DFT results

According to vdW-DF-cx, a neutral Al-site vacancy (6-fold site) in Mg₂InAl₃O₈ (C2/m) (28-atom cell, from the pure elements) (remark: doubtful: it includes the strain energy of another functional's geometry) has an energy of formation of 12.1 eV. According to vdW-DF3-opt2, a neutral Ba-site vacancy (4-fold site) in Ba₅As₂ (P-1) (28-atom cell, As-rich) (remark: doubtful: it includes the strain energy of another functional's geometry) has an energy of formation of 0.2 eV. According to r2SCAN+SOC, a neutral Cd-on-Te antisite (next to 2 Cd and 4 Mg) in MgCdTe2 (C2/m) (48-atom cell, from the pure elements) (remark: doubtful: it includes the strain energy of another functional's geometry) has an energy of formation of 1.7 eV. At the rVV10 level, neutral antisite Se on the Sn sublattice (site 3 of 3) in TaSn₃S₂Se₆ (P3m1) (48-atom cell, from the pure elements) shows an energy of formation of 1.6 eV. According to r2SCAN meta-GGA, neutral antisite Al on the Ga sublattice in Sc₂GaAl₂N₅ (R-3m) (40-atom cell, from the pure elements) has an energy of formation of -2.4 eV. According to DFT (PBEsol), a neutral S-on-Si antisite in Sc5SiS5 (C2/m) (44-atom cell, from the pure elements) has an energy of formation of -2.8 eV. At the vdW-DF-cx level, neutral antisite P on the Co sublattice in CoRuP₂ (P2₁/m) (32-atom cell, from the pure elements) (remark: doubtful: it includes the strain energy of another functional's geometry) shows an energy of formation of 3.0 eV. At the r2SCAN meta-GGA level, a neutral O-site vacancy in YAuO₂ (P6₃/mmc) (32-atom cell, from the pure elements) shows an energy of formation of 3.9 eV. At the PET-OMAD-S (machine-learned potential) level, a neutral Te-site vacancy (site 2 of 3) in SnGe₄S₂Te₃ (Cm) (30-atom cell, from the pure elements) shows an energy of formation of 1.4 eV. At the HSE06 hybrid DFT level, a neutral Cs-site vacancy in Cs₂Te₃ (Immm) (35-atom cell, Cs-rich) (remark: doubtful: it includes the strain energy of another functional's geometry) shows an energy of formation of 2.8 eV. At the PET-OMAD-S (machine-learned potential) level, a neutral H interstitial in SrY₃Zn₄ (P4/mmm) (32-atom cell, from the pure elements) shows an energy of formation of -0.5 eV. At the r2SCAN+SOC level, neutral antisite Au on the Ga sublattice in Au₆Cu₃Ga₂ (P-1) (33-atom cell, from the pure elements) (remark: doubtful: it includes the strain energy of another functional's geometry) shows an energy of formation of 0.3 eV. At the r2SCAN meta-GGA level, a neutral La vacancy (next to 8 La and 4 Sn) in La6SnGe (P4/mmm) (32-atom cell, from the pure elements) shows an energy of formation of 1.2 eV. At the DFT (PBEsol) level, a neutral Ti-site vacancy in TiNb₄C₄ (I4/m) (36-atom cell, from the pure elements) shows an energy of formation of 4.1 eV. At the r2SCAN meta-GGA level, a neutral Fe-site vacancy in V₂Fe₃Ge (P6₃/mmc) (36-atom cell, from the pure elements) (remark: doubtful) shows an energy of formation of 1.3 eV. At the DFT-LDA level, a neutral Hf-site vacancy in a sheet of Hf₂TiSe₂Te₄ (27-atom cell, from the pure elements) (remark: doubtful: it includes the strain energy of another functional's geometry) shows an energy of formation of 4.9 eV. At the BEEF-vdW level, a neutral Ta vacancy (site 2 of 2) in Zr2Ta3C5 (I4/mmm) (50-atom cell, from the pure elements) (remark: doubtful: it includes the strain energy of another functional's geometry) shows an energy of formation of 4.0 eV. At the optB88-vdW level, a neutral Cu interstitial in La2PoH4 (R-3m) (49-atom cell, from the pure elements) (remark: doubtful: it includes the strain energy of another functional's geometry) shows an energy of formation of 1.5 eV. According to AM05, a neutral Ir-site vacancy in Sc₂IrNi₃ (R-3m) (24-atom cell, from the pure elements) (remark: doubtful: it includes the strain energy of another functional's geometry) has an energy of formation of 3.2 eV. According to SCAN+rVV10, neutral interstitial Sn in CdSnCl₆ (R-3) (32-atom cell, from the pure elements) (remark: doubtful: it includes the strain energy of another functional's geometry) has an energy of formation of 0.2 eV. According to DFT-LDA, neutral interstitial O in Sc₄CdZnO₈ (F-43m) (28-atom cell, from the pure elements) (remark: doubtful: it includes the strain energy of another functional's geometry) has an energy of formation of 0.7 eV. At the r2SCAN+SOC level, neutral interstitial Ga in La₂Cu₄Zn₃Ga (P-4m2) (30-atom cell, from the pure elements) (remark: doubtful: it includes the strain energy of another functional's geometry) shows an energy of formation of 0.4 eV. At the DFT (PBEsol) level, neutral antisite Ti on the Rh sublattice in BaTiRhP₂ (I-4m2) (25-atom cell, from the pure elements) shows an energy of formation of 0.2 eV. At the HSE06 hybrid DFT level, a neutral In-site vacancy in ScCuIn (P6₃/mmc) (36-atom cell, from the pure elements) (remark: doubtful: it includes the strain energy of another functional's geometry) shows an energy of formation of 2.1 eV.